DFT results

Compound; Space group; System; Functional; Remark; Smallest-magnitude principal value of the ⁶⁷Zn hyperfine tensor [MHz]; Zinc-67 hyperfine interaction along the principal axis of intermediate coupling strength [MHz]; ⁶⁷Zn A-tensor principal value (largest by magnitude) [MHz]
wurtzite AlN; P63mc; Mg on Al's site next to Zn on Al's site, charge 0, spin 1, about Cs symmetry, nucleus: Zn with 4 N at 1.93 to 2.13 Å, part of the defect, 2.06 Å from the atom with the most spin; HSE06; the isotropic part lacks core polarization; -54.1; -62.5; -68.6